DFT results

Crystal & Case & Functional & Remark & Result \\
\hline
CH3 adsorbed on Rh(111) precovered with 6.0 Cl per nm² & 1.01 nm² cell & r²SCAN+rVV10//rev-vdW-DF2 & the same calculation in rev-vdW-DF2 missed its lab check on clean surfaces; the slab's lower magnetic state isn't used & adsorption energy (negative if bound) -1.99 eV; change in adsorption energy from the clean surface (positive if weaker) 0.14 eV \\
one Sb adatom on free-standing monolayer h-BN carrying a single Stone-Wales defect & at its adsorption site for approach from above, sheet supercell of 72 atoms & HSE06+rVV10 on r²SCAN+rVV10 geometries & the atom heals the defect & highest filled level relative to the vacuum (on the atom's side) -4.38 eV; lowest empty level relative to the vacuum (on the atom's side) -3.15 eV \\